formula & space group & system & theory & remark & change in the work of rigid separation from the pure host value, per cadmium atom [eV] & peak cohesive stress in unrelaxed cleavage, approximated by the stress at r2SCAN's peak-stress opening [GPa] & relative change in peak traction compared with the pure crystal, estimated at the r2SCAN peak opening [%] \\
\hline
hexagonal elemental ruthenium (Ru) & P6$_3$/mmc & cleavage along a (0001) plane doped with Cd at Ru sites, cadmium sheet concentration 3.95/nm², equivalent to 1 in every 4 primitive planar cells, neutral supercell, split at an interlayer distance of 2.13 Å & PBEsol on rescaled r2SCAN geometries & not checked against measurements; may be of another magnetic state & -1.81 & 35.0 & -16.8 \\